* Br₆IrNaRb₂(101̄0) slab in P3̄m1, 12.7 Å film: vdW-DF (remark: doubtful: it includes the strain energy of another functional's geometry) surface energy 0.2 J/m²
* AgAu₄Ga₃La₂ in C222, Si_Ga (4-fold site), 1 in 9: GGA-PBEsol density of states within about 0.4 eV of the Fermi level 0.539 states/eV per atom
* Cu₃In₂Pd₃SbSn in Pm: MACE-MPA-0 (machine-learned potential) bulk modulus 88 GPa
* C₇Hf₂Nb₂Ta₃ in R3̄m, Mn_Nb, 25% Mn: GGA-PBEsol density of states within about 0.4 eV of the Fermi level 0.291 states/eV per atom, spin polarisation near the Fermi level -5.87 %, net spin moment of the cell 1.818 μB, largest spin moment on one atom 1.849 μB
* Al₃IrTi₂ in P6₃/mmc: r²SCAN density of states within about 0.4 eV of the Fermi level 0.590 states/eV per atom, spin polarisation near the Fermi level 15.18 %, largest spin moment on one atom 1.018 μB
* CdHg4Se3Te2 in C2, Cl substituting for Se (site 1 of 3), 1 in 9: r²SCAN substitution energy -0.1 eV
* MoMn2Ga in P4/mmm: GGA-PBEsol density of states within about 0.2 eV of the Fermi level 0.937 states/eV per atom, mean Fermi velocity 2.002 10⁵ m/s, spin polarisation near the Fermi level -54.47 %, largest spin moment on one atom 0.404 μB
* Ag₄Al₃Ca₂Mg in P4̄m2, Ti_Ca, 12.5% Ti: DFT-LDA density of states within about 0.4 eV of the Fermi level 0.477 states/eV per atom
* In₂Ni₆SbSn in Pmm2, neutral V_In (site 1 of 2), 30-atom cell: DFT-LDA density of states within about 0.4 eV of the Fermi level 0.707 states/eV per atom
* Co₂Fe₅Ni in I4/mmm, neutral V_Ni, 32-atom cell: r²SCAN density of states within about 0.4 eV of the Fermi level 0.502 states/eV per atom, spin polarisation near the Fermi level -46.29 %, net spin moment of the cell 73.09 μB, largest spin moment on one atom 2.959 μB
* Br₄HgTi₂(010) slab in C2/m, 5.2 Å film: MS0 ionization potential 4.1 eV
* AgCu₂Sb₂Sr(101̄0) slab in P3̄m1, 11.4 Å film: WC density of states within about 0.2 eV of the Fermi level 0.466 states/eV per atom
* K₃NbSe₂Te₂(110) slab in Fmm2, 12.1 Å film: HISS (remark: doubtful: it includes the strain energy of another functional's geometry) surface energy 0.2 J/m²
* Zr3PtPd2Al3 in P31m, Cu substituting for Pd, 1 in 6: r²SCAN+rVV10 substitution energy 0.9 eV
* ordered HfAs₀.₅P₀.₅ in P6₃/mmc: WC (remark: doubtful: it includes the strain energy of another functional's geometry) energy of formation -1.3 eV per atom
* Hf2TiNbSi8 in C222: HSE density of states within about 0.4 eV of the Fermi level 0.208 states/eV per atom
* Mo₂Sb₃ in C2/m: r²SCAN shortest distance between two atoms 2.688 Å
* HfZrCN in P3m1, neutral Zr-on-Hf antisite (site 1 of 3), 36-atom cell: r²SCAN density of states within about 0.4 eV of the Fermi level 0.218 states/eV per atom
* ScTiSnN in P63mc, (11-20) surface, 7.9 Å film: GGA-PBEsol density of states within about 0.2 eV of the Fermi level 0.591 states/eV per atom
* Ga₂O₇Si₂ in C2/m: r²SCAN energy of formation -2.6 eV per atom
* AlC₂Nb₂W in P3m1, neutral V_Nb (site 4 of 4), 48-atom cell: r²SCAN+SOC density of states within about 0.4 eV of the Fermi level 0.376 states/eV per atom
* Ca₃In₄Mg(110) slab in P4/mmm, 10.5 Å film: r²SCAN (remark: doubtful: the cells may differ in a second way, such as a distortion that only some of them made, so their differences needn't come from the stated change) work function 3.2 eV
* BiIr₄O₁₂Y in C2/m: MACE-MPA-0 (machine-learned potential) volume 13 Å³ per atom
* Al₁₂CoMn in Amm2, neutral Mn_Al (next to 9 Al and 2 Co), 42-atom cell: DFT-LDA density of states within about 0.4 eV of the Fermi level 0.351 states/eV per atom, spin polarisation near the Fermi level -8.61 %, net spin moment of the cell 3.373 μB, largest spin moment on one atom 3.393 μB
* CNO₂Sc₄ in I4/mmm, Zr_Sc (next to 1 C, 1 N and 4 O), 1 in 16: GAM density of states within about 0.4 eV of the Fermi level 0.225 states/eV per atom
* AgZn4 in I4/mmm: r²SCAN lattice constant a 2.762 Å, lattice constant c 19.39 Å, density 8.296 g/cm³, mean distance to the nearest neighbour 2.713 Å, shortest distance between two atoms 2.701 Å
* Ti2Rh3 in I4/mmm, (001) surface, 7.5 Å film: r²SCAN density of states within about 0.2 eV of the Fermi level 0.965 states/eV per atom
* Co4NiAl3 in Cmmm: EAM (force field) volume 11 Å³ per atom
* Al₂Ga₃Y(112̄0) slab in P3̄m1, 9.0 Å film: HSE (remark: doubtful: it includes the strain energy of another functional's geometry) surface energy 1.0 J/m²
* Al₃In₃S₂Te₄ in Cm: r²SCAN (remark: doubtful: it includes the strain energy of another functional's geometry) energy of formation -0.5 eV per atom
* Bi₂Ca₄O in I4/mmm, Ge_Bi, 1 in 10: r²SCAN (remark: doubtful) substitution energy 1.6 eV
* K8NaLi3P4 in Imm2: PET-OMat-S+D3(BJ) (machine-learned potential) energy of formation -0.4 eV per atom